{"compound": "BaTeSe", "space_group": "Imm2, no. 44", "system": "neutral selenium-on-tellurium antisite (4-fold site), 36-atom cell, from the pure elements", "method": "PET-OMAD-S (machine-learned potential)", "E_form [eV]": 0.01}
{"compound": "ordered MoSi0.5Ge1.5", "space_group": "Cm, no. 8", "system": "neutral germanium vacancy (next to 5 Ge and 5 Mo), 36-atom cell, from the pure elements", "method": "r²SCAN+SOC", "remark": "doubtful: it includes the strain energy of another functional's geometry", "E_form [eV]": 1.80}
{"compound": "MoLa2O6", "space_group": "P2_1/c, no. 14", "system": "neutral oxygen vacancy (site 3 of 3), 36-atom cell, from the pure elements", "method": "r2SCAN meta-GGA", "remark": "doubtful: two programs disagree under PBEsol", "E_form [eV]": 4.18}
{"compound": "Sr3AlO", "space_group": "Pm-3m", "system": "neutral Al vacancy, 40-atom cell, from the pure elements", "method": "r2SCAN meta-GGA", "E_form [eV]": 0.78}
{"compound": "GaRbP", "space_group": "C2/m, no. 12", "system": "neutral rubidium vacancy, 36-atom cell, from the pure elements", "method": "r²SCAN+D4", "E_form [eV]": 1.09}
{"compound": "Cr5KS8", "space_group": "C2/m, no. 12", "system": "neutral sulfur vacancy (site 2 of 4), 28-atom cell, from the pure elements", "method": "r²SCAN+rVV10", "remark": "not the ground state; doubtful: it includes the strain energy of another functional's geometry", "E_form [eV]": 3.95}
{"compound": "ordered Hf0.25Zr0.75N", "space_group": "P-6m2, no. 187", "system": "neutral nitrogen vacancy (next to 6 Zr), 32-atom cell, from the pure elements", "method": "DFT (PBEsol)", "E_form [eV]": 3.65}
{"compound": "Ga2In2PAs3", "space_group": "Fmm2, no. 42", "system": "neutral indium vacancy, 32-atom cell, from the pure elements", "method": "DFT (PBEsol)", "E_form [eV]": 3.17}
{"compound": "HfZrGa2", "space_group": "C2", "system": "neutral Ga vacancy (next to 2 Ga, 5 Hf and 2 Zr), 32-atom cell, from the pure elements", "method": "MACE-MPA-0 (machine-learned potential)", "E_form [eV]": 2.64}
{"compound": "V3TiC2P2", "space_group": "P3m1, no. 156", "system": "neutral nitrogen interstitial defect, 32-atom cell, from the pure elements", "method": "r2SCAN meta-GGA", "E_form [eV]": 2.37}
{"compound": "ordered Ba0.25Ca0.75Pd2", "space_group": "P3m1, no. 156", "system": "neutral palladium vacancy (site 1 of 4), 36-atom cell, from the pure elements", "method": "r2SCAN meta-GGA", "E_form [eV]": 1.50}
{"compound": "Cu7Ni2", "space_group": "P-31m, no. 162", "system": "neutral copper vacancy (next to 10 Cu and 2 Ni), 27-atom cell, Ni-rich", "method": "HSE06 hybrid DFT", "remark": "doubtful: it includes the strain energy of another functional's geometry", "E_form [eV]": 1.13}
{"compound": "Cu2VNbGe4", "space_group": "P4mm, no. 99", "system": "neutral hydrogen interstitial defect, 32-atom cell, from the pure elements", "method": "DFT-LDA", "remark": "doubtful: it includes the strain energy of another functional's geometry", "E_form [eV]": 0.41}
{"compound": "AlGa3In4As8", "space_group": "Pm, no. 6", "system": "neutral gallium-on-arsenic antisite (site 2 of 8), 32-atom cell, from the pure elements", "method": "PET-OMat-S+D3(BJ) (machine-learned potential)", "E_form [eV]": 1.72}
{"compound": "Ge3Sb2Se3Te3", "space_group": "P1", "system": "neutral O interstitial, 33-atom cell, from the pure elements", "method": "r²SCAN+rVV10", "remark": "doubtful: it includes the strain energy of another functional's geometry", "E_form [eV]": -1.38}
{"compound": "Sr6Mg2N", "space_group": "Fm-3m", "system": "neutral Sr-on-Mg antisite, 36-atom cell, from the pure elements", "method": "optB88-vdW", "remark": "doubtful: it includes the strain energy of another functional's geometry", "E_form [eV]": 0.63}